Computed values

compound & case & functional & remark & energy of the heaped or upright form less the flat-lying form [eV] \\
\hline
3-atom Pt cluster on single-layer hexagonal BN & prior to any reaction with the substrate & GGA-PBEsol & the same calculation in r2SCAN+rVV10 missed its lab check & -1.71 \\
a 6-atom Ag cluster on Si(100)-(2×1), with one H on each dimer atom & unreacted with the surface & rev-vdW-DF2 & the same calculation in r2SCAN+rVV10 missed its lab check; rests on an intact structure that is metastable against reacting with the surface; the flat form isn't level & -0.33 \\
a 6-atom Ti cluster on bare tetragonal W2N(001), of the β-Mo2N type & unreacted with the surface & r2SCAN+rVV10 & this method missed its lab check; a larger cell may hold a lower, longer shape; rests on an intact structure that is metastable against reacting with the surface; the slab's magnetism may be an artefact; the surface is metastable, as it has a lower form & 1.55 \\
Ir_4 cluster on the clean Ti-terminated TiN(111) surface & prior to any reaction with the substrate & GGA-PBEsol & the same calculation in r2SCAN+rVV10 missed its lab check; includes a change of the slab's own moment; a larger cell may hold a lower, longer shape; the slab's magnetism may be an artefact & 3.40 \\